{"formula": "2H-CuAlO₂", "case": "temperature: 300", "lab value": "CuAlO2 (delafossite, R-3m): thermal conductivity 3.5 W/(m K) (298 K)", "xc": "Boltzmann equation in r2SCAN", "mean lattice thermal conductivity at 300 K by the Boltzmann equation in r2SCAN [W/(m K)]": 63.07, "lattice thermal conductivity in r2SCAN at 300 K in the worst direction [W/(m K)]": 55.5, "ratio of the best direction's lattice thermal conductivity to the worst's at 300 K by the Boltzmann equation in r2SCAN": 1.41, "mean width of the phonons, as a share of their frequency, at 300 K by the Boltzmann equation in r2SCAN [%]": 1.62, "share of the lattice thermal conductivity that is tunnelling between modes at 300 K by the Boltzmann equation in r2SCAN [%]": 0.35}
{"formula": "infinite-layer LaNiO₂", "xc": "r2SCAN", "largest atomic moment [μB]": 0.97, "magnetisation [T]": 0.00, "size of the spin polarisation at Fermi level [%]": 0.00, "lead of parallel spins over the best other order [meV per magnetic atom]": -76}
{"formula": "GeSi7", "sg": "P-43m", "xc": "Boltzmann equation in the hybrid HSE06", "share of the lattice thermal conductivity that is tunnelling between modes at 300 K by the Boltzmann equation in HSE06 [%]": 0.34, "ratio of the best direction's lattice thermal conductivity to the worst's at 300 K by the Boltzmann equation in HSE06": 1.00, "lattice thermal conductivity in its worst direction at 300 K by the Boltzmann equation in HSE06 [W/(m K)]": 70.88, "mean width of the phonons, as a share of their frequency, at 300 K by the Boltzmann equation in HSE06 [%]": 0.30, "mean lattice thermal conductivity in HSE06 at 300 K [W/(m K)]": 70.9}
{"formula": "Be₃PdTe₄", "sg": "P4̄m2, #115", "xc": "r2SCAN+rVV10", "formation energy [eV/atom]": -0.40}